compound, symmetry, method, result
Ag2CrF8, "P-1, no. 2", DFT-r2SCAN, magnetic moment per atom 0.00 μB/atom
Sc2GeS, "R-3m, no. 166", DFT-r2SCAN, r.m.s. velocity on the Fermi surface 5.69 10⁵ m/s; plasma energy along the a direction 3.09 eV; plasma frequency along the b axis 3.09 eV; plasma energy along the c direction 2.55 eV
orthorhombic CaTiO3, -, "PBEsol, harmonic", "lowest Γ-point optical phonon frequency (PBEsol, negative if imaginary) 33 cm^-1; PBEsol maximum zone-center phonon frequency without the nonanalytic term 798 cm^-1; lowest cell-doubling zone-boundary phonon frequency from PBEsol (imaginary frequencies given as negative) 62 cm^-1; PBEsol minimum phonon frequency ω_min (negative if imaginary, otherwise set to 0) 0 cm^-1; maximum phonon frequency (PBEsol) 798 cm^-1; ⟨ωph⟩ from PBEsol 338 cm^-1"
Hf2TiO6, "P42/mnm, no. 136", Boltzmann equation in r2SCAN, "fractional contribution of intermode tunnelling to κph at room temperature from the phonon Boltzmann equation in r2SCAN 7.65 %; ratio of κL in the most conductive direction to that in the least conductive at room temperature (Boltzmann transport, r²SCAN) 1.18; minimum over directions of the lattice thermal conductivity κl at room temperature from r2SCAN Boltzmann transport 7.02 W/(m K); average phonon broadening relative to mode frequency at room temperature from the BTE with the r2SCAN functional 3.17 %; avg. lattice thermal conductivity (LTC) at room temperature with the r2SCAN meta-GGA 7.43 W/(m K)"